Computed values

ZrHfO4 (space group Pc, #7), La-Ga pair (La(Zr)–Ga(Hf)), polar orthorhombic phase, Hf and Zr in alternate (001) planes, charge -1, spin 1/2, about C1 symmetry, nucleus: Ga with 5 O at 1.89 to 2.10 Å, part of the defect, 2.69 Å from the atom with the most spin / DD-PBE0 on HSE06 geometries (remark: this charge is never the stable one; the isotropic part lacks core polarization) / isotropic ⁶⁹Ga hyperfine coupling a: -27.4 MHz / axial ⁶⁹Ga hyperfine coupling b (A∥ = a + 2b): 0.30 MHz
NbBr5 adsorbed on Si-terminated NbSi2(10-12) precovered with 7.8 Cl per nm², 1.53 nm² cell / r2SCAN+rVV10//rev-vdW-DF2 (remark: the same calculation in rev-vdW-DF2 missed its lab check on clean surfaces; the surface itself rearranges; an adsorbed state may be short-lived; the layer has a lower arrangement that the search missed) / adsorption energy (negative if bound): -0.54 eV
4H-SiC, substitutional Ir on the Si site (Ir(Si)), 4H polytype, charge -1, spin 1, on the hexagonal site of Si, about Cs symmetry, nucleus: C with 4 Si at 1.88 to 1.90 Å, 4.75 Å from the atom with the most spin / r2SCAN on HSE06 geometries (remark: the ground state is unsure) / net spin on the atom (in its Voronoi cell): 0.022 electrons
monolayer InSe on a polar monolayer of α-In2Se3-type Al2Te3, 1×1 on 1×1 cells, the polar layer strained to fit, the polar layer's dipole towards InSe, which lies on its fourfold side / optB86b-vdW (remark: not checked against measurements; rough, as the gap is nearly or fully closed; sensitive to the choice of valence shells) / interlayer binding energy: 19.33 meV/Å² / interlayer spacing between the facing atomic planes: 3.220 Å
bixbyite In2O3, vacancy-F pair (Va(In)–F(O)), In site surrounded by 6 O atoms averaging 2.19 Å away, m_tot(q = -1) = 1 μB, m_tot(q = -2) = 0 μB / HISS (remark: one charge is never the lowest (negative U); the host also self-traps holes; such values missed their lab check) / emission width at 0 K (hole capture at charge -2): 0.48 eV
amorphous InGaZnO4 (cooled at 3 K/ps), 24 In atoms, defect-free, quenched sample 6 / LAK on r2SCAN geometries (remark: such values missed their lab check, which had only other elements; a learned potential made the glass) / mean size of the quadrupole coupling C_Q of ¹¹⁵In (over all): 191 MHz / mean size of the quadrupole coupling C_Q of ¹¹⁵In (over the 13 bonded to 5 O): 205 MHz / mean size of the quadrupole coupling C_Q of ¹¹⁵In (over the 10 bonded to 6 O): 174 MHz
step (CH3)2NNH2* → N(CH3)2* + NH2* on the (110) surface of molybdenum precovered with 2.3 (Cp) per nm², lateral cell area: 1.75 nm² / RPBE//rev-vdW-DF2 (remark: the reactant is unbound in this method, so this means little) / activation barrier from the adsorbed reactant: 0.32 eV
OH⁻-mediated Si–N bond breaking in the Si(NH2)3-NH2 cluster model of silicon nitride in water, 2 additional explicit water molecules, 1 M etchant, associative mechanism / PBE0-D3(BJ)/SMD//B3LYP-D4 (remark: this method missed its lab check; in ωB97M-V/SMD it lies below a neighboring minimum, so is no barrier from that side) / Gibbs energy of the second transition state relative to the separated reactants (H transfer, 25 °C): 37.9 kJ/mol
N at the coincidence interface of Cu(111) with Ta-terminated rock-salt TaN(111), one solute atom per 0.72 nm², matched at 13:9 surface cells, rotated by 13.9°, TaN strained by -2.3% and -2.3% / RPBE (remark: the same calculation in r2SCAN missed its lab check; an idealized interface, with no sites tried inside the TaN; the partner has distorted; the conductor would break within itself first) / Rice-Wang change in the work of separation per solute atom (negative if embrittling) (solute on the Cu fracture surface): 1.99 eV
bare GaSb(110), etch step (*Cl)(*SbH)GaCl2 → the surface without it + GaCl3(g) (GaCl3 leaving; once the site has reacted with 3 HCl), 1.58 nm² cell / rev-vdW-DF2//r2SCAN+rVV10 (remark: not checked against measurements) / reaction energy (to the separated products): 1.25 eV
amorphous In-Ga-Zn oxide (In:Ga:Zn = 5:1:3), O atom (bonded to 2 In and 2 Zn at 1.90 to 2.18 Å), defect-free, quenched sample 6 / r2SCAN with semicore states (remark: such values missed their lab check; a learned potential made the glass) / quadrupole coupling C_Q of ¹⁷O: 1.19 MHz
reaction Al(C2H5)* → Al* + C2H5* on Al/Cu-terminated θ-CuAl2(101) / rev-vdW-DF2 (remark: this method puts whole depositions too far uphill) / reaction energy (each species adsorbed separately): 0.07 eV
uncoated MgO(100) substrate, ordered monolayer of the amine C8H19N (R-NH2 → RNH2*, R = octyl), molecules packed at 3.79 per nm², 1 to a cell / rev-vdW-DF2 (remark: this kind of calculation missed its lab check; such tilts were far too large) / tilt of the tails from the surface normal: 50 degrees
bare Rh(111), ordered monolayer of the sulfonic acid C4H10O3S (R-SO3H → RSO3* + ½ H2, R = butyl), 4.6 molecules per nm², 2 per cell / rev-vdW-DF2 (remark: this kind of calculation missed its lab check; such changes were mostly too negative) / change in work function on coating: -1.39 eV
wurtzite GaN (space group P63mc), Fe on Ga's site next to In on Ga's site, charge 0, spin 5/2, about Cs symmetry, nucleus: Ga with 4 N at 1.94 to 1.96 Å, 3.19 Å from the atom with the most spin, mean of 2 alike / DD-PBE0 on HSE06 geometries (remark: the sign means little, as η is near 1) / quadrupole coupling eQVzz/h of ⁶⁹Ga: -2.04 MHz
low-cristobalite SiO2(101) carrying 4.9 single (Q³) SiOH groups per 100 Å², reaction O-SiHCl2* + O → O-SiCl2* + OH (hydrogen abstraction by a radical; following O-H* + SiHCl3 → O-SiHCl2* + HCl; the grafted Si is bonded to one O of the surface), lateral cell size 1.63 nm² / r2SCAN+rVV10 (remark: not checked against measurements; other bonds change too) / reaction energy (from the separated reactants to the separated products): -0.69 eV
gaseous Cu(nacnac)(OH2), name: aqua(N,N'-dimethyl-2,4-pentanediiminato)copper / ωB97M-V//ωB97X-D3(BJ) / N 2p share of the orbital emptied by vertical ionization: 46 % / C 2p share of the orbital emptied by vertical ionization: 42 % / H 1s share of the orbital emptied by vertical ionization: 5 % / Cu 3d share of the orbital emptied by vertical ionization: 4 % / root-mean-square radius of the orbital emptied by vertical ionization: 2.0 Å
amorphous Ga-Zn-O with Ga:Zn = 1:5, O atom (of a hydroxyl; neighbours Zn at 2.03 Å (which has 4 O), Zn at 2.07 Å (5 O), Zn at 2.24 Å (4 O); H at 0.993 Å; 0.99 Å from the defect) at interstitial H (charge -1; as a hydroxyl; nearest metals Zn at 2.2 Å, Zn at 2.3 Å, Zn at 2.3 Å, Zn at 2.4 Å and Zn at 2.5 Å) / DFT-r2SCAN (remark: such values missed their lab check; a learned potential made the glass; it may ionize in a larger cell; metals trap two of the electrons, and in HSE06 such forms are almost never as stable as charge +1) / quadrupole coupling C_Q of ¹⁷O: -5.06 MHz / field-gradient asymmetry η: 0.47
the gas-phase insertion AlH(CH3)2 + SiHCl → Al(SiH2Cl)(CH3)2 / ωB97X-D3(BJ) / Al-H distance (broken bond, in the product): 3.35 Å / Al-H Mayer bond order (broken bond, in the product): 0.00 / Al-Si distance (new bond in the product): 2.45 Å / Al-Si Mayer bond order (new bond in the product): 0.86 / Si-H distance (new bond in the product): 1.49 Å / Si-H Mayer bond order (new bond in the product): 0.94
a free-standing (100) film of 6 cation layers cut from antipolar orthorhombic (Pbca) ZrO2, indexed on a 10.1 × 5.3 × 5.1 Å cell, with 2 × (O added as a peroxide) on each face per 27 Å² cell / PBEsol on r2SCAN+rVV10 geometries (remark: not checked against measurements; the bare film is only metastable) / energy change from the bare film (per O added as a peroxide, taking up O2, negative if favorable): 0.048 eV
amorphous Ga-Zn-O with Ga:Zn = 1:1, O atom (neighbours Ga at 1.82 Å (which has 4 O), Zn at 1.91 Å (4 O), Zn at 2.04 Å (4 O)), quenched structure 7, no defects, broadening of 1 eV, energy axis shifted so the ZnO peak matches experiment / r2SCAN with a full core hole (remark: such values missed their lab check; a learned potential made the glass) / onset of the O K-edge absorption (where the cross-section reaches 0.25 Mb): 531.98 eV / centroid of the O K-edge absorption (over 528 to 548 eV): 538.48 eV / peak energy of the O K-edge absorption (1st of 3 peaks): 533.7 eV / peak energy of the O K-edge absorption (2nd of 3 peaks): 536.9 eV / peak energy of the O K-edge absorption (3rd of 3 peaks): 544.7 eV
InSb:Ge (F-43m, N_Ge = 9.0×10²⁰ cm⁻³, 6.25% of Sb sites), periodic dopant array, charge state q = 0, cell fixed to the undoped r2SCAN+rVV10 lattice, no SOC / HSE06 on r2SCAN geometries (remark: this method missed its lab check) / rise of the absorption edge: 0.515 eV / optical effective mass of the holes: 0.387 m_e / unscreened plasma energy: 1.79 eV
Pd2 cluster on defective freestanding 1L-MoS2, with 1 of every 16 top-face S atoms missing, most stable configuration found, no reaction with the surface / HSE06+D3(BJ)//r2SCAN+rVV10 (remark: the same calculation in r2SCAN+rVV10 missed its lab check; each separated part has a vacancy of its own; the flat form isn't level) / binding energy per atom against isolated adatoms (positive if bound): -0.98 eV / energy to detach one atom as an isolated adatom: -1.97 eV
OH⁻-induced Ge-H bond rupture in the GeH2(SiH3)-H cluster of SiGe, with N(CH3)4⁺, in water, direct mechanism with no adduct intermediate, 3 additional explicit waters, preformed etchant complex at 1 mol/L / r2SCAN-D4/SMD//B3LYP-D4 (remark: this method missed its lab check; in ωB97M-V/SMD it lies below a neighboring minimum, so is no barrier from that side) / Gibbs energy of the second transition state relative to the separated reactants (H transfer, 25 °C): 93.1 kJ/mol
the aqueous oxidation of the Si-Si bond of SiH2F-SiH3 (a cluster model of silicon) by H2SO5, 3 further explicit waters, etchant at 1 mol/L, its parts already together, multistep oxidation / LC-ωPBE-D3(BJ)/SMD//B3LYP-D4 (remark: this method missed its lab check; the change with temperature is unreliable) / log10 of the Eyring rate per bond in s⁻¹ (80 °C, 1 mol/L of preassociated etchant): -3.8 / log10 of the Eyring rate per bond in s⁻¹ (130 °C, 1 mol/L of preassociated etchant): -2.8
1L CuYP2S6 (CuInP2S6 prototype), paraelectric reference structure, lattice constants of the ferroelectric phase / DFT-PBEsol (remark: not checked against measurements) / energy relative to the polar form: 144.36 meV per 10-atom cell
Cl/Ge(100)-(2×1) (1 ML, one Cl per dimer atom), surface Ge atom (bonded to 2 Ge, and to 2 O of the adsorbate; 3.6 Å below the adsorbate-free surface's top heavy atom) beside reacted RuO4 (inserted into a surface bond), surface coverage 0.78 nm⁻² / PBEsol ΔSCF on r2SCAN+rVV10 geometries (remark: its lab check passed, but had no case like this; a 3p hole stands in for the 3d one; other products may be lower) / core-level Ge 3d5/2 binding energy (from the vacuum level of the adsorbate-free surface, calibrated to one measured line): 36.12 eV / core-level Ge 3d5/2 binding-energy shift (relative to the substrate's own line): 0.92 eV
pre-reaction complex of the gas-phase protonolysis MoO2I2 + (CH3)2NNH2 → MoO2(CH3N(CH3)NH)I + HI, multiplicity = 1 / ωB97X-D3(BJ) / H-I distance (bond that the reaction forms): 2.72 Å / H-I Mayer bond order (bond that the reaction forms): 0.06
α-phase Ga2O3 (space group R-3c) with 2.08% of the O atoms replaced by H (1.3×10²¹ cm⁻³), periodic neutral impurities, r2SCAN lattice of the undoped host, spin-orbit coupling neglected / LAK on r2SCAN geometries (remark: the same calculation in HSE06 missed its lab check) / calculated change in the band gap on doping (between the host-like band edges): 0.177 eV
the reaction Ru(dmbd)* → Ru* + dmbd* on Al/Ru-terminated RuAl(110), dmbd: 2,3-dimethylbutadiene / harmonic transition-state theory on RPBE//rev-vdW-DF2 (remark: a much lower path may exist; DFT didn't follow the whole path) / log10 of the forward rate constant in s⁻¹ (200 °C): -6.0 / log10 of the forward rate constant in s⁻¹ (300 °C): -3.1 / log10 of the forward rate constant in s⁻¹ (400 °C): -1.0 / log10 of the backward rate constant in s⁻¹ (300 °C, per site at unit coverages): 3.2
monoclinic HfO2, Li-Sr pair (Li(i)–Sr(Hf)), charge 0, spin 1/2, about C1 symmetry, nucleus: O with 3 Hf at 2.03 to 2.13 Å, 2.77 Å from the atom with the most spin / DFT-HSE06 (remark: this charge is never the stable one) / principal ¹⁷O hyperfine value (smallest in size): -0.16 MHz / principal ¹⁷O hyperfine value (middle in size): -0.27 MHz / principal ¹⁷O hyperfine value (largest in size): -10.1 MHz / core-polarization part of the isotropic ¹⁷O hyperfine coupling: 2.56 MHz
H2O + Si(OH)(GeH3)2(SiH3) reaction yielding Si(OH)2(GeH3)(SiH3) + GeH4 in water, un-ionized molecules at 1 M in pure water, without explicit solvation / ωB97M-V/C-PCM//B3LYP-D4 (remark: checked against only a few measurements) / Gibbs energy of reaction at 25 °C: -89.2 kJ/mol